Computed values

| Crystal | Space group | Method | Valence spin splitting [meV] | Valence spin splitting coefficient α [eV Å] | Conduction spin splitting [meV] | Conduction spin splitting coefficient α [eV Å] |
|---|---|---|---|---|---|---|
| Ba6RhAs2I3 | C2/m | r2SCAN + SOC | 0.00 | 0.00 | 0.00 | 0.00 |